First-principles data

crystal & symmetry & method & result \\
\hline
BiIn$_4$Mg & Cmcm & r2SCAN & electrons per atom (filled shells, Bi 6p) 3.1; band centre from the Fermi level (filled shells, Bi 6p) -2.87 eV \\
Ba2Sr6IrPd & Fm-3m & r2SCAN & mean Bader basin volume (Ba) 59.0 Å³; mean Bader basin volume (Sr) 32.1 Å³; mean Bader basin volume (Ir) 69.2 Å³; mean Bader basin volume (Pd) 62.9 Å³ \\